* CuInTe2 (P-4m2), sheet, 3 layers: r2SCAN+D3(BJ) electron affinity (EA) 4.0 eV
* SnPb3S2Se2, sheet: rSCAN (remark: doubtful) electron affinity (EA) 3.1 eV
* LiSrSb (Pnma, #62), (010) surface, 7.1 Å film: PBE0@PBE electron affinity (EA) 1.6 eV
* CdZnSSe (P3m1, #156), (11-20) surface, 8.1 Å film: PBE0@PBE electron affinity (EA) 3.4 eV
* Al2PAs (Cm, #8), (010) surface, 7.9 Å film: PBEsol electron affinity (EA) 4.4 eV
* Al2GaNP2 (P3m1), (11-20) surface, 5.5 Å film: HSE03 electron affinity (EA) 4.5 eV
* vacancy-ordered double perovskite cesium tin(IV) chloride, (110) surface, 3.7 Å film: PBEsol+D3(BJ) electron affinity (EA) 3.6 eV
* MgBe3O4 (Cm, #8), (010) surface, 7.1 Å film: PW91 electron affinity (EA) 2.0 eV
* SnSiO4 (Cmmm, #65), (010) surface, 12.9 Å film: PBE electron affinity (EA) 5.7 eV
* chalcopyrite CuTlSe2, (110) surface, 8.3 Å film: r2SCAN electron affinity (EA) 4.8 eV
* GaAlPSb (R3m), (11-20) surface, 4.1 Å film: HSE06@PBE electron affinity (EA) 3.4 eV
* monoclinic indium germanate, (110) surface, 15.9 Å film: PBE electron affinity (EA) 5.9 eV
* SnPtS4 (Imma, #74), (110) surface, 10.2 Å film: PBEsol electron affinity (EA) 5.3 eV
* InGaS3 (R3c, #161), (11-20) surface, 9.5 Å film: PBEsol+D3 electron affinity (EA) 5.3 eV
* Sb4Se3Te3 (C2/m, #12), freestanding sheet, 2 layers: r2SCAN+D3(BJ) electron affinity (EA) 4.5 eV
* diphosphorus triselenide (P21/c, #14), freestanding sheet, 3 layers: r2SCAN+D3(BJ) electron affinity (EA) 3.7 eV
* silicon nitride, thin (0001)-oriented layer, about 7 Å thick, with P for the outermost N: PBEsol electron affinity (EA) 4.4 eV
* In2GaAs2Sb (P3m1, #156), (11-20) surface, 8.6 Å film: PBEsol electron affinity (EA) 4.0 eV
* indium antimonide, (110) surface, 13.8 Å film: PBE electron affinity (EA) 3.9 eV; vs measured: electron affinity = 4.59 eV (single crystal, (110) face, photoelectric threshold minus gap)
* GaAlBi2 (P3m1, #156), (11-20) surface, 4.5 Å film: r2SCAN electron affinity (EA) 3.5 eV
* Ag3Br2I (I4/mmm), (110) surface, 8.7 Å film: PBE+D3 electron affinity (EA) 4.0 eV
* silver bifluoride (R-3m, #166), (11-20) surface, 3.7 Å film: HSE03 electron affinity (EA) 3.4 eV
* CaFCl (P63/mmc, #194), (11-20) surface, 7.9 Å film: HSE06@PBE electron affinity (EA) 1.3 eV
* GeSiO4 (P-421m), (001) surface, 5.6 Å film: HSE06@PBE electron affinity (EA) 4.7 eV